Computed values

DFT-LDA gives the 8-formula-unit perovskite BaZrO3 cell containing 1 Mg and 1 W in place of Zr atoms (lowest arrangement found, stress-free, space group C2/m, pseudocubic axes a ≤ b ≤ c, single domain at 0 K and fixed strain) (remark: not checked against measurements) a permittivity between fields of ±1 MV/cm (along b) of 68.5, a polarization induced by 1 MV/cm (along b) of 5.98 μC/cm² and an energy density stored at 1 MV/cm (along b) of 2.91 J/cm³. DFT-LDA predicts that perovskite BaTiO3 with 1 K for Ba and 1 Ta for Ti in 8 formula units (one quasi-random cell, stress-free, space group Cm, pseudocubic axes a ≤ b ≤ c, single domain at 0 K and fixed strain) (remark: the same calculation in r2SCAN+rVV10 missed its lab check; seems to include a switch that may be irreversible; the cell is polar, so this may be a frozen ferroelectric's response) has a permittivity between fields of ±1 MV/cm (along b) of 235, a polarization induced by 1 MV/cm (along b, in the stiffer sense) of 5.09 μC/cm², an energy density stored at 1 MV/cm (along b, in the stiffer sense) of 2.40 J/cm³, a polarization induced by 1 MV/cm (along b, in the softer sense) of 36.29 μC/cm² and an energy density stored at 1 MV/cm (along b, in the softer sense) of 2.27 J/cm³. GGA-PBEsol gives LaAlO3 with the perovskite structure (stress-free, space group Imma, pseudocubic axes a ≤ b ≤ c, single domain at 0 K and fixed strain) (remark: not checked against measurements) a permittivity between fields of ±1 MV/cm (along c) of 27.0, a polarization induced by 1 MV/cm (along c) of 2.31 μC/cm² and an energy density stored at 1 MV/cm (along c) of 1.15 J/cm³. r2SCAN+rVV10 with PBEsol's Born charges and ε∞ gives the 8-formula-unit perovskite SrHfO3 cell containing 1 In and 1 Ta in place of Hf atoms (lowest arrangement found, stress-free, space group P-1, pseudocubic axes a ≤ b ≤ c, single domain at 0 K and fixed strain) (remark: not checked against measurements) a permittivity between fields of ±1 MV/cm (along a) of 30.4, a polarization induced by 1 MV/cm (along a) of 2.60 μC/cm² and an energy density stored at 1 MV/cm (along a) of 1.30 J/cm³. DFT-LDA gives an anatase TiO2 supercell of 16 formula units containing 2 W substituted for Ti and 1 Ti vacancy (lowest arrangement found, stress-free, space group C2, the ideal anatase cell's axes a ≤ b, single domain at 0 K and fixed strain) (remark: the same calculation in r2SCAN+rVV10 missed its lab check) a permittivity between fields of ±1 MV/cm (along b) of 51.9, a polarization induced by 1 MV/cm (along b, in the stiffer sense) of 4.50 μC/cm², an energy density stored at 1 MV/cm (along b, in the stiffer sense) of 2.24 J/cm³, a polarization induced by 1 MV/cm (along b, in the softer sense) of 4.51 μC/cm² and an energy density stored at 1 MV/cm (along b, in the softer sense) of 2.24 J/cm³. GGA-PBEsol gives the 16-formula-unit anatase TiO2 cell containing 1 substitutional La_Ti and 1 interstitial Li_i (lowest arrangement found, stress-free, space group P1, the ideal anatase cell's axes a ≤ b, single domain at 0 K and fixed strain) (remark: the same calculation in r2SCAN+rVV10 missed its lab check; the cell is polar, so this may be a frozen ferroelectric's response) a permittivity between fields of ±1 MV/cm (along b) of 55.2, a polarization induced by 1 MV/cm (along b, in the stiffer sense) of 4.76 μC/cm², an energy density stored at 1 MV/cm (along b, in the stiffer sense) of 2.37 J/cm³, a polarization induced by 1 MV/cm (along b, in the softer sense) of 4.83 μC/cm² and an energy density stored at 1 MV/cm (along b, in the softer sense) of 2.40 J/cm³. r2SCAN+rVV10 with PBEsol's Born charges and ε∞ predicts that C-doped CaTiO3 perovskite (1 C replacing Ti per 8 f.u.) (stress-free, space group P1, pseudocubic axes a ≤ b ≤ c, single domain at 0 K and fixed strain) (remark: this method missed its lab check; seems to include a switch that may be irreversible; the cell is polar, so this may be a frozen ferroelectric's response; r2SCAN+rVV10 overestimates undoped CaTiO3's permittivity) has a permittivity between fields of ±1 MV/cm (along c) of 100, a polarization induced by 1 MV/cm (along c, in the stiffer sense) of 6.07 μC/cm², an energy density stored at 1 MV/cm (along c, in the stiffer sense) of 2.80 J/cm³, a polarization induced by 1 MV/cm (along c, in the softer sense) of 11.53 μC/cm² and an energy density stored at 1 MV/cm (along c, in the softer sense) of 5.21 J/cm³. GGA-PBEsol gives anatase TiO2 co-doped with 1 In on Ti and 1 F on O sites per 16 formula units (lowest arrangement found, stress-free, space group Pmm2, the ideal anatase cell's axes a ≤ b, single domain at 0 K and fixed strain) (remark: the same calculation in r2SCAN+rVV10 missed its lab check; the cell is polar, so this may be a frozen ferroelectric's response) a permittivity between fields of ±1 MV/cm (along b) of 80.4, a polarization induced by 1 MV/cm (along b) of 7.03 μC/cm² and an energy density stored at 1 MV/cm (along b) of 3.02 J/cm³. GGA-PBEsol predicts that a cell of 16 CaO formula units in the NaCl structure with 8 Zn substituting for Ca (one quasi-random cell, stress-free, space group P1, pseudocubic axes a ≤ b ≤ c, single domain at 0 K and fixed strain) (remark: not checked against measurements) has a permittivity between fields of ±1 MV/cm (along b) of 21.9, a polarization induced by 1 MV/cm (along b, in the stiffer sense) of 1.77 μC/cm², an energy density stored at 1 MV/cm (along b, in the stiffer sense) of 0.86 J/cm³, a polarization induced by 1 MV/cm (along b, in the softer sense) of 1.94 μC/cm² and an energy density stored at 1 MV/cm (along b, in the softer sense) of 0.99 J/cm³. GGA-PBEsol gives anatase-type TiO2 with Ti-site co-doping by 4 Zn and 8 Ta per 12 formula units (lowest arrangement found, stress-free, space group P-1, the ideal anatase cell's axes a ≤ b, single domain at 0 K and fixed strain) (remark: the same calculation in r2SCAN+rVV10 missed its lab check) a permittivity between fields of ±1 MV/cm (along b) of 26.7, a polarization induced by 1 MV/cm (along b) of 2.27 μC/cm² and an energy density stored at 1 MV/cm (along b) of 1.13 J/cm³.